- non-polar orthorhombic (Pbcn) Hf0.5Zr0.5O2, clamped to the polar phase's (101) plane at +3% biaxial strain, in its own lowest orientation, one quasi-random Hf16Zr16O64 cell: DFT (LDA) (remark: not checked against measurements) pseudocubic short-axis length 4.936 Å, middle pseudocubic lattice parameter 5.147 Å, max(apc, bpc, cpc) 5.579 Å